First-principles data

monoclinic BrCaI2Rb (010) surface (P21/m, monoclinic), d_slab = 9.2 Å by PBEsol → electron affinity 2.2 eV
orthorhombic CdRh11Ta4 (Ama2, orthorhombic), two widely spaced dopants by r2SCAN → minimum Cd–Cd separation 4.811 Å
tetragonal As5Ca8Se (I-4, tetragonal), neutral interstitial As (As_i), 28-atom simulation cell by PBEsol → average DOS within approximately ±0.4 eV of the Fermi level 0.225 states/eV per atom
trigonal KLi2LuSb2 (P-3m1, trigonal), Ti replacing Lu (TiLu), 1/4 substitution by PBEsol → net spin magnetic moment per cell 1 μ_B, highest spin moment of any atom 1.086 μ_B